DFT results

When PtAgPS2 in Cmc2_1 is calculated with r2SCAN meta-GGA, the highest linear electro-optical (Pockels) coefficient is 4.35 pm/V, the largest EO figure of merit n³r is 212 pm/V and the max. EO figure of merit n³r/εr (εr parallel to the field) is 14.0 pm/V.

We ran r2SCAN + SOC on electrons as charge carriers in TiK2O3 in Cmcm and found that its thermopower S with 1e+18 carriers/cm³ at 900 K is -756 uV/K, its thermopower S with 1e+19 carriers/cm³ at 900 K is -558 uV/K, its thermopower S with 1e+20 carriers/cm³ at 900 K is -360 uV/K and its thermopower S with 1e+21 carriers/cm³ at 900 K is -167 uV/K.